{"compound": "Mn-Pb compound Mn₃Pb", "space_group": "P6₃/mmc, #194", "method": "vdW-DF2", "density of states within about 0.2 eV of the Fermi level [states/eV per atom]": 1.231, "spin polarisation near the Fermi level [%]": 42.86, "largest spin moment on one atom [μB]": 1.519}